Compound & Symmetry & Functional & Remark & ΔH_mix relative to GaAlSe3 (Cmc21) and GaAlTe3 (Cmc21) [meV per atom] \\
\hline
Ga2Al2TeSe5 & Cm & r2SCAN+D4 & doubtful: it includes the strain energy of another functional's geometry & 23.35 \\